1. gaseous SbBr, name: antimony monobromide: ωB97X-D3(BJ) r(Sb-Br) 2.466 Å
2. gaseous SbBr⁺, doublet, cation of: antimony monobromide: ωB97X-D3(BJ) r(Sb-Br) 2.357 Å
3. gaseous SbBr2(NH2)⁺, doublet, cation of: amidodibromoantimony: ωB97X-D3(BJ) Sb–Br distance (center to ligand) 2.405 Å, r(Sb-N) 1.975 Å, ∠Br–Sb–Br 109 deg, θ_Br-Sb-N 103 deg
4. gaseous SbBr⁻, doublet, anion of: antimony monobromide: ωB97X-D3(BJ) r(Sb-Br) 2.602 Å